Calculated properties

Q: What does r2SCAN meta-GGA give for monoclinic CuAl (Cm)?
A: The plasma energy is 5.62 eV, the root-mean-square Fermi velocity is 8.43 ×10⁵ m/s, the electrical resistivity times electron MFP is 14.6 ×10⁻¹⁶ Ω m², the ω_p,min is 5.58 eV, the highest plasma frequency ω_p in any direction is 5.67 eV and the ρλ along the most favorable axis is 13.6 ×10⁻¹⁶ Ω m².

Q: What does r2SCAN meta-GGA give for orthorhombic ThPd (Pnma)?
A: The plasma energy is 3.48 eV, the root-mean-square Fermi velocity is 3.67 ×10⁵ m/s, the electrical resistivity times electron MFP is 16.2 ×10⁻¹⁶ Ω m², the ω_p,min is 3.13 eV, the highest plasma frequency ω_p in any direction is 3.86 eV and the ρλ along the most favorable axis is 13.4 ×10⁻¹⁶ Ω m².

Task: estimate the r2SCAN meta-GGA result for cubic SnSi23 (Pm-3n).
Answer: plasma energy 1.88 eV, root-mean-square Fermi velocity 3.71 ×10⁵ m/s and electrical resistivity times electron MFP 55.8 ×10⁻¹⁶ Ω m²

Q: What does r2SCAN meta-GGA give for hexagonal BaSr2Sn6 (P6/mmm)?
A: The plasma energy is 4.21 eV, the root-mean-square Fermi velocity is 7.45 ×10⁵ m/s, the electrical resistivity times electron MFP is 22.3 ×10⁻¹⁶ Ω m², the ω_p,min is 3.11 eV, the highest plasma frequency ω_p in any direction is 4.66 eV and the ρλ along the most favorable axis is 19.4 ×10⁻¹⁶ Ω m².

Q: What does r2SCAN meta-GGA give for orthorhombic Mg3Ag2Zn (Cmmm)?
A: The plasma energy is 7.74 eV, the root-mean-square Fermi velocity is 12.4 ×10⁵ m/s, the electrical resistivity times electron MFP is 10.5 ×10⁻¹⁶ Ω m², the ω_p,min is 7.58 eV, the highest plasma frequency ω_p in any direction is 8.03 eV and the ρλ along the most favorable axis is 9.85 ×10⁻¹⁶ Ω m².

Task: estimate the r2SCAN meta-GGA result for Ti2WRu (P4/mmm).
Answer: plasma energy 6.59 eV, root-mean-square Fermi velocity 5.94 ×10⁵ m/s, electrical resistivity times electron MFP 7.05 ×10⁻¹⁶ Ω m², ω_p,min 5.97 eV, highest plasma frequency ω_p in any direction 6.87 eV and ρλ along the most favorable axis 6.40 ×10⁻¹⁶ Ω m²

Q: What does r2SCAN meta-GGA give for orthorhombic ZrTiMo14 (Cmmm)?
A: The plasma energy is 6.07 eV, the root-mean-square Fermi velocity is 6.84 ×10⁵ m/s, the electrical resistivity times electron MFP is 9.99 ×10⁻¹⁶ Ω m², the ω_p,min is 5.68 eV, the highest plasma frequency ω_p in any direction is 6.42 eV and the ρλ along the most favorable axis is 9.06 ×10⁻¹⁶ Ω m².

Q: What does r2SCAN meta-GGA give for tetragonal Ti8RhPd3 (P4/mmm)?
A: The plasma energy is 3.90 eV, the root-mean-square Fermi velocity is 3.93 ×10⁵ m/s, the electrical resistivity times electron MFP is 13.3 ×10⁻¹⁶ Ω m², the ω_p,min is 2.65 eV, the highest plasma frequency ω_p in any direction is 4.40 eV and the ρλ along the most favorable axis is 10.4 ×10⁻¹⁶ Ω m².

Task: estimate the r2SCAN meta-GGA result for Ni4GaAl3 (R3).
Answer: plasma energy 2.87 eV, root-mean-square Fermi velocity 3.60 ×10⁵ m/s, electrical resistivity times electron MFP 22.7 ×10⁻¹⁶ Ω m², ω_p,min 2.85 eV, highest plasma frequency ω_p in any direction 2.92 eV and ρλ along the most favorable axis 21.9 ×10⁻¹⁶ Ω m²

Task: estimate the r2SCAN meta-GGA result for TiNb6Mn2 (C2/m).
Answer: plasma energy 3.35 eV, root-mean-square Fermi velocity 2.70 ×10⁵ m/s, electrical resistivity times electron MFP 13.0 ×10⁻¹⁶ Ω m², ω_p,min 2.40 eV, highest plasma frequency ω_p in any direction 4.58 eV and ρλ along the most favorable axis 7.37 ×10⁻¹⁶ Ω m²

Q: What does r2SCAN meta-GGA give for Sr8Pd2Pt (C2/m)?
A: The plasma energy is 2.09 eV, the root-mean-square Fermi velocity is 3.75 ×10⁵ m/s, the electrical resistivity times electron MFP is 44.5 ×10⁻¹⁶ Ω m², the ω_p,min is 1.94 eV, the highest plasma frequency ω_p in any direction is 2.28 eV and the ρλ along the most favorable axis is 38.0 ×10⁻¹⁶ Ω m².

Q: What does r2SCAN meta-GGA give for MgAg9Zn2 (P4/mmm)?
A: The plasma energy is 8.14 eV, the root-mean-square Fermi velocity is 12.6 ×10⁵ m/s, the electrical resistivity times electron MFP is 9.69 ×10⁻¹⁶ Ω m², the ω_p,min is 8.07 eV, the highest plasma frequency ω_p in any direction is 8.28 eV and the ρλ along the most favorable axis is 9.57 ×10⁻¹⁶ Ω m².